| formula | space group | method | calculated energy band gap [eV] |
|---|---|---|---|
| Cd₃MgZn₂Te₆ | No. 157 | HSE06@PBE | 1.9 |